DFT results

BaLaAlHfO₆ in No. 216 by r2SCAN => net magnetization 0.00 μ_B/atom
CoPd₂Be₃ in No. 123 by r2SCAN => shear modulus μ 107 GPa, Young's modulus of elasticity 272 GPa
PdCuAu in No. 107 by r2SCAN => net magnetization 0.00 μ_B/atom
CsTl₄I₅ in No. 166 by r2SCAN+rVV10 => bulk modulus 19 GPa